DFT results

zinc-blende InP, pair made of N replacing P and O replacing P (N_{P}–O_{P}), charge -1, atom: O with 3 In at 2.16 to 2.19 Å, part of the defect | r2SCAN ΔSCF (remark: such values missed their lab check; one k-point can split like atoms by about 0.3 eV) | O 1s BE shift referenced to the oxygen-on-phosphorus defect with charge +1: -1.34 eV | O 1s BE shift due to initial-state effects, relative to the O-on-P defect at q = +1: -1.50 eV | final-state contribution to the O 1s core-level shift relative to O on the P site in charge state +1: 0.16 eV
amorphous In-Ga-Zn oxide (In:Ga:Zn = 2:3:1), O atom (of a hydroxyl; neighbours In at 2.20 Å (which has 6 O), In at 2.22 Å (6 O); H at 0.974 Å; 0.97 Å from the defect) at interstitial H (charge +1; as a hydroxyl; nearest metals Ga at 2.6 Å, In at 2.7 Å, In at 2.7 Å, Zn at 3.2 Å and Ga at 3.2 Å) | r2SCAN ΔSCF (remark: a learned potential made the glass; includes a lasting rearrangement of the glass; without the cell's charged background, about 0.2 eV higher per unit of positive charge) | O 1s XPS binding energy shift vs. the mean over O atoms in the defect-free film: 0.94 eV
amorphous Ga-Zn oxide (Ga:Zn = 5:1), O atom (of a hydroxyl; neighbours Ga at 1.86 Å (which has 4 O), Ga at 2.04 Å (5 O); H at 1.007 Å; 1.01 Å from the defect) at interstitial H (charge +1; as a hydroxyl; nearest metals Ga at 2.3 Å, Ga at 2.5 Å, Zn at 2.6 Å, Ga at 2.6 Å and Zn at 3.1 Å) | r2SCAN ΔSCF (remark: a learned potential made the glass; without the cell's charged background, about 0.2 eV higher per unit of positive charge) | O 1s XPS binding energy shift vs. the mean over O atoms in the defect-free film: 0.91 eV
amorphous In-Ga-Zn-O (In:Ga:Zn = 1:1:2), O atom (neighbours Ga at 1.85 Å (which has 4 O), Zn at 1.90 Å (4 O), Ga at 1.94 Å (3 O); 3.09 Å from the defect) at an O vacancy holding one H (charge -1; as H on metal; the missing O was bonded to 1 Ga and 2 Zn; nearest metals Zn at 1.6 Å, Ga at 1.7 Å, Zn at 2.1 Å, Zn at 3.2 Å and Ga at 3.3 Å) | HSE06 ΔSCF on r2SCAN geometries (remark: not checked against measurements; a learned potential made the glass; it may ionize in a larger cell; metals trap two of the electrons, and in HSE06 such forms are almost never as stable as charge +1; without the cell's charged background, about 0.2 eV higher per unit of positive charge) | O 1s XPS binding energy shift vs. the mean over O atoms in the defect-free film: -0.25 eV
a-Al2O3 on a-SiO2, O atom (bonded to 2 Si at 1.60 to 1.64 Å with an angle of 123°; 2.7 Å from the defect's centre; 2.3 Å into the amorphous SiO2 from the interface) at interstitial H (charge -1; 4.5 Å into the amorphous SiO2 from the interface) in a stack | r2SCAN ΔSCF on HSE06 geometries (remark: atoms' shifts narrowly missed their lab check; one small model of the interface; includes this model's interface dipole) | O 1s chemical shift from the average binding energy in the bulk-like region of the amorphous Al2O3 in the absence of the defect: -0.87 eV
amorphous In-Zn oxide (In:Zn = 5:1), O atom (of a hydroxyl; neighbours In at 2.16 Å (which has 6 O), In at 2.25 Å (5 O); H at 0.981 Å; 0.98 Å from the defect) at interstitial H (charge +1; as a hydroxyl; nearest metals In at 2.6 Å, In at 2.6 Å, In at 2.6 Å, In at 2.8 Å and In at 3.4 Å) | LAK ΔSCF on r2SCAN geometries (remark: a learned potential made the glass; without the cell's charged background, about 0.2 eV higher per unit of positive charge) | O 1s XPS binding energy shift vs. the mean over O atoms in the defect-free film: 1.45 eV
amorphous Ga-Zn oxide (Ga:Zn = 1:5), hydroxyl's O at an O vacancy holding two H (charge +2) | LAK ΔSCF on r2SCAN geometries (remark: a learned potential made the glass; without the cell's charged background, about 0.2 eV higher per unit of positive charge; some sites include a lasting rearrangement of the glass) | mean shift in O 1s core-electron binding energy (ΔCEBE) across 7 sites, measured from the oxygen average in the defect-free film: 1.80 eV | ΔBE(O 1s) relative to the O mean in the defect-free film (min of 7 sites): 1.24 eV | O 1s chemical shift with respect to the average O 1s binding energy in the defect-free film, highest of 7 sites: 2.27 eV
amorphous InGaZnO4 of low density (4.75 g/cm³), O atom (neighbours Zn at 1.90 Å (which has 4 O), Zn at 1.95 Å (4 O), In at 2.08 Å (5 O), Zn at 2.15 Å (3 O); 3.63 Å from the defect) at an O vacancy with one H 4.3 Å away (charge +1; as H on metal; the missing O was bonded to 2 In and 1 Ga; the metals nearest to the vacant site are Ga at 1.9 Å, In at 2.4 Å, In at 2.9 Å, Zn at 3.3 Å and Zn at 4.0 Å) | r2SCAN ΔSCF (remark: not checked against measurements; a learned potential made the glass; without the cell's charged background, about 0.2 eV higher per unit of positive charge) | O 1s XPS binding energy shift vs. the mean over O atoms in the defect-free film: -0.20 eV
a-HfO2 on a-InGaZnO4, O atom (bonded to 1 Ga at 1.79 Å, 1 Zn at 1.95 Å and 1 In at 2.23 Å; 2.7 Å from the defect's centre; 5.0 Å into the amorphous InGaZnO4 from the interface) at an O vacancy (charge +2; 6.3 Å into the amorphous InGaZnO4 from the interface) in a stack | HSE06 ΔSCF (remark: atoms' shifts narrowly missed their lab check; one small model of the interface; includes a wider rearrangement of the stack; atoms move off their sites) | O 1s chemical shift from the average binding energy in the bulk-like region of the amorphous InGaZnO4 in the absence of the defect: 0.09 eV
pristine monoclinic HfO2(001), O atom (bonded to C; 3.7 Å above the adsorbate-free surface's top heavy atom) of intact adsorbed Mo(CO)6, θ = 0.95 nm⁻² | PBEsol ΔSCF on r2SCAN+rVV10 geometries (remark: not checked against measurements; the surface is metastable, as it has a lower form; a bond of the surface opens) | core-level O 1s binding-energy shift relative to O bonded to C in gaseous hexacarbonylmolybdenum: -0.93 eV
metal-insulator-metal stack (amorphous SiO2, W(110) electrodes, O excess of 1.8 atoms/nm²), O atom (bonded to 1 Si at 1.60 Å and 1 Al at 1.72 Å with an angle of 123°; bonded to the added Al; 4.2 Å into the amorphous SiO2 from the electrode's outer plane) at Al on Si's site (3.0 Å into the amorphous SiO2 from the electrode's outer plane) in a stack | r2SCAN ΔSCF (remark: atoms' shifts narrowly missed their lab check; one small model of the interface; the stack has a lower, rebuilt form; includes a wider rearrangement of the stack; the shift's zero is unsure by a few tenths of an eV) | O 1s core-level shift (CLS) referenced to the average binding energy 3 to 5.5 Å from the metal in amorphous SiO2 with the defect absent: -1.29 eV
bare (111)-oriented palladium surface, O atom (bonded to 3 Pd of the surface) of adsorbed atomic O, θ = 0.95 nm⁻² | RPBE ΔSCF on r2SCAN+rVV10 geometries (remark: not checked against measurements) | XPS chemical shift of O 1s vs. O bonded to 2 H in H2O(g) (adsorbate-free surface work function added): -5.23 eV
amorphous In-Ga oxide (In:Ga = 1:2), O atom (of those within 4 Å) whose 1s level changes most at an O vacancy holding one H (charge -1; with two electrons trapped on metals) | r2SCAN ΔSCF (remark: not checked against measurements; a learned potential made the glass; without the cell's charged background, about 0.2 eV higher per unit of positive charge; some sites may ionize in a larger cell; some sites aren't minima in HSE06; some sites include a lasting rearrangement of the glass; most sites are probably less stable than at charge +1) | mean shift in O 1s core-electron binding energy (ΔCEBE) across 25 sites, measured from the oxygen average in the defect-free film: -0.24 eV | ΔBE(O 1s) relative to the O mean in the defect-free film (min of 25 sites): -1.14 eV | O 1s chemical shift with respect to the average O 1s binding energy in the defect-free film, highest of 25 sites: 0.67 eV | mean O 1s core-level binding-energy shift over the 5 sites bonded to 3 Ga (relative to the O mean in the defect-free film): 0.27 eV | average O 1s BE shift for the 6 sites with 2 In and 1 Ga nearest neighbors (vs. the O mean in the defect-free film): -0.83 eV | average O 1s BE shift for the 3 sites with 2 In and 2 Ga nearest neighbors (vs. the O mean in the defect-free film): -0.22 eV
HfZrO4 in Pc, Al on Zr's site next to La on Hf's site, polar orthorhombic phase, Hf and Zr in alternate (001) planes, charge -2, atom: O with 1 Al at 1.81 Å, 1 Zr at 2.06 Å and 1 La at 2.41 Å, 1.8 Å from the defect | PBEsol ΔSCF on r2SCAN geometries (remark: such values missed their lab check) | ΔE_B(O 1s) relative to the same site in the perfect lattice: -0.64 eV | O 1s core-level shift with respect to the site-averaged pristine bulk value: -0.86 eV
orthorhombic Hf0.5Zr0.5O2 sandwiched between two TiN(111) electrodes with 5.6 extra O/nm², O atom (bonded to 1 Ti at 1.92 Å and 2 Zr at 2.00 to 2.06 Å; 2.5 Å from the defect's centre; 1.9 Å into the orthorhombic Hf0.5Zr0.5O2 from the electrode's outer plane that the polarization points away from) at interstitial N (1.4 Å outside the electrode's outer plane that the polarization points away from) in a stack | r2SCAN ΔSCF (remark: atoms' shifts narrowly missed their lab check; one small model of the interface; the oxide has a head-to-head domain wall; includes a wider rearrangement of the stack; atoms move off their sites; the shift's zero is unsure by a few tenths of an eV) | O 1s core-level binding-energy shift relative to the mean line 3 to 5.5 Å from the metal in the defect-free orthorhombic Hf0.5Zr0.5O2: -1.71 eV
rhombohedral perovskite AlLaO3, pair made of an O monovacancy and an O monovacancy (V_{O}–V_{O}), charge +2, atom: O with 2 Al at 1.83 to 1.93 Å and 4 La at 2.60 to 2.84 Å, 2.6 Å from the defect | HSE06 ΔSCF on r2SCAN geometries (remark: such values missed their lab check) | binding-energy shift of the O 1s photoemission peak from its position in the defect-free material: 0.41 eV